Calculated properties

1. near-interface N_O plus H in an a-SiO2/a-InGaZnO4 stack, in the amorphous InGaZnO4, 3.0 Å away from interface 1: HSE06 (remark: one site in one model; one charge is only metastable; the glass itself may hold the carrier; the passivant doesn't stay bonded at the defect; includes a wider rearrangement of the stack; an unsure charge correction; this method missed its lab check) thermodynamic charge-state transition energy (+6/+5) measured from the valence band top of amorphous InGaZnO4 2.73 eV
2. near-interface C_O plus H in an a-Al2O3/a-InGaZnO4 stack, in the amorphous InGaZnO4, 0.1 Å away from interface 2: HISS (remark: one site in one model; one charge is only metastable; the defect moves or rebonds away from this site; an unsure charge correction; its depth differs with its charge; the same calculation in HSE06 missed its lab check) thermodynamic charge-state transition energy (+3/+2) measured from the valence band top of amorphous InGaZnO4 4.75 eV